## silicon(IV) oxide (SiO₂), (001) slab, approximately 9 Å thick, with S on the outermost O sites
DFT (r2SCAN) results
computed Eg^dir: 3.364 eV

## monoclinic GeSi₂ [C2/m, No. 12]
PBE0@PBE results
computed Eg^dir: 2.293 eV

## orthorhombic Pb₂SnSe₂Te [Imm2, No. 44]
hybrid DFT (HSE06) results
computed Eg^dir: 0.317 eV

## orthorhombic GaSBr [Pmmn, No. 59], 2D slab, 2L
HSE06@PBE results
computed Eg^dir: 2.336 eV

## orthorhombic gold trisulfide (Au₂S₃) [Fdd2, No. 43], (010)-oriented surface, 10.8 Å thick
PBE+D3 results
computed Eg^dir: 0.248 eV

## rhombohedral InGa₃AlP₅ [R3m, No. 160], (112̄0)-oriented surface, 7.8 Å thick
hybrid DFT (HSE06) results
computed Eg^dir: 2.375 eV

## hexagonal cadmium monosulfide, (101̄0)-oriented surface, 18.1 Å thick
PBE0@PBE results
computed Eg^dir: 2.878 eV
measured: bulk CdS (P63mc): band gap = 2.4 eV (bulk)

## rhombohedral tungsten(IV) sulfide, 2D slab, 2L
hybrid DFT (HSE06) results
computed Eg^dir: 2.350 eV
measured: bulk WS2 (3R, R3m): smallest direct gap = 2.06 eV (77 K, A exciton transition energy, exciton binding not added)

## 2H-stannic sulfide [P3̄m1, No. 164], 2D slab, 1L
HSE06@PBE results
computed Eg^dir: 2.718 eV
measured: bulk SnS2 (CdI2 type, P-3m1): smallest direct gap = 2.88 eV (single crystal, forbidden direct transitions, optical absorption)

## zincblende Si₀.₅Ge₀.₅, (110)-oriented surface, 9.9 Å thick hydrogen-passivated film
DFT-LDA results
computed Eg^dir: 1.124 eV

## SnSSe [P63mc], sheet, 1 layer
r2SCAN+D3(BJ) results
computed Eg^dir: 1.688 eV

## Si2CN4 [Aea2], (100) surface, 8.3 Å film
PBE0@PBE results
computed Eg^dir: 5.860 eV